First-principles data

At the HSE06 level, Ca on Y's site next to a vacancy of O in cubic Y2O3 (Ia-3) (charge 0, spin 1/2, on the Y site with 6 O at a mean 2.28 Å, about C1 symmetry, nucleus: Y with 5 O at 2.22 to 2.30 Å, with the most spin) (remark: the isotropic part lacks core polarization) shows a ⁸⁹Y Fermi contact coupling a_iso of -69.0 MHz and a ⁸⁹Y uniaxial hyperfine constant (A∥ − a_iso)/2 of -6.50 MHz.